DFT results

Cd3ZnS3Se [R3m] / LDA / D(E) averaged from about 0.2 eV below to about 0.2 eV above EF 0.144 states/eV per atom
orthorhombic tantalum diselenide [Fmm2], -2% equibiaxial strain in (010) / r2SCAN+D3(BJ) / D(E) averaged from about 0.2 eV below to about 0.2 eV above EF 0.760 states/eV per atom / average Fermi velocity 2.761 10⁵ m/s / E_strained − E_unstrained 12.85 meV atom⁻¹ / half-trace of the in-plane stress tensor (compression negative) -4.765 GPa
orthorhombic C₂SiTi [Pmm2], using the PbSiC₂ cell parameters / rev-vdW-DF2 / D(E) averaged from about 0.2 eV below to about 0.2 eV above EF 0.672 states/eV per atom
tetragonal BiCu₂In₂Sb [P-4m2] / optB88-vdW (remark: doubtful: the k-mesh, or the interpolation on it, may be too coarse) / D(E) averaged from about 0.2 eV below to about 0.2 eV above EF 0.527 states/eV per atom
YPd2Al [P63/mmc] / PBEsol / D(E) averaged from about 0.2 eV below to about 0.2 eV above EF 0.560 states/eV per atom
tetragonal La₂Mg₅Si₃ [P4mm] / HSE06 / D(E) averaged from about 0.2 eV below to about 0.2 eV above EF 0.277 states/eV per atom
orthorhombic Cr₂N₄TiV [Pmm2], under 1.5 GPa / mBEEF (remark: doubtful) / D(E) averaged from about 0.2 eV below to about 0.2 eV above EF 0.260 states/eV per atom / spin polarisation in the vicinity of the Fermi level -83.12 % / largest on-site spin moment 2.597 Bohr magnetons
orthorhombic Mo₃Nb₄Ru [Pmmm], +1% equibiaxial strain in (001) / r2SCAN / D(E) averaged from about 0.2 eV below to about 0.2 eV above EF 0.570 states/eV per atom / E_strained − E_unstrained 3.261 meV atom⁻¹ / half-trace of the in-plane stress tensor (compression negative) 3.446 GPa
Nb5Ni [Cmmm], +2% uniaxial strain along [001] / PBEsol / D(E) averaged from about 0.2 eV below to about 0.2 eV above EF 1.000 states/eV per atom / E_strained − E_unstrained 3.311 meV atom⁻¹ / σ (uniaxial, tension positive) 3.389 GPa
monoclinic Co₂Hf₃Ta₂ [C2/m] / r2SCAN / D(E) averaged from about 0.2 eV below to about 0.2 eV above EF 0.751 states/eV per atom
rutile-type PdF2 [P42/mnm], started as Pnnm / PBEsol / D(E) averaged from about 0.2 eV below to about 0.2 eV above EF 0.787 states/eV per atom / E − E_rutile 0.010 meV atom⁻¹
tetragonal Mn₄NiTa₅ [P4/mmm], under 12 GPa / PBEsol / D(E) averaged from about 0.2 eV below to about 0.2 eV above EF 0.552 states/eV per atom
rhombohedral platinum [R-3m] / r2SCAN+SOC / D(E) averaged from about 0.2 eV below to about 0.2 eV above EF 1.578 states/eV per atom / average Fermi velocity 3.541 10⁵ m/s
tetragonal PdSi₂Ta₂ [P4/mbm] / WC / D(E) averaged from about 0.2 eV below to about 0.2 eV above EF 0.505 states/eV per atom
tetragonal As₄Ca₂HgMg [I-4m2] / HSE06 / D(E) averaged from about 0.2 eV below to about 0.2 eV above EF 0.082 states/eV per atom
triclinic Co₃Ge₃MoSi [P1] / r2SCAN / D(E) averaged from about 0.2 eV below to about 0.2 eV above EF 0.762 states/eV per atom